We ran SevenNet-l3i5 (machine-learned potential) on a sheet of Ba2ZrSnP2Cl2 (remark: doubtful: the cell and its end members may not have kept one structure) and found that its energy of mixing from BaSnPCl and BaZrPCl as such sheets is -75.09 meV/atom.